Computed values

V on Zn's site in wurtzite ZnO (P63mc) (charge +3, no free-carrier scattering, averaged over directions) was studied in HSE06 (partly with r2SCAN force constants) + T-matrix and Boltzmann transport (remark: the same calculation in r2SCAN missed its lab check on dopants that give free carriers; the defect's scattering is probably a little low), where its lattice heat conductivity for 1 × 10¹⁷ defects per cubic centimetre at 300 K equals 54.0 W/(m·K), its lattice thermal conductivity κL (300 K, 1e18 defects/cm³) equals 53.1 W/(m·K), its lattice thermal conductivity κl (300 K, 1e19 defects/cm³) equals 46.5 W/(m·K), its kph (300 K, defect conc. 1e20 cm⁻³) equals 27.7 W/(m·K) and its κph (T = 300 K, n_def = 1 × 10²¹ cm⁻³) equals 10.9 W/(m·K).
The reaction Si3H8 → SiH2(SiH3)* + SiH3* (opening one of the surface's Si-O bonds) on dried amorphous SiO2 with 1.4 × 10¹⁴ free OH/cm² and strained, exposed surface Si (slab cell with a surface area of 1.45 nm²) was studied in rev-vdW-DF2//r2SCAN+rVV10 (remark: r2SCAN+rVV10 missed its lab check on barriers; one patch of a glass that a learned potential made; the slab has a lower form), where its Ea from the adsorbed state equals 1.06 eV and its ETS relative to the separated reactants equals 0.54 eV.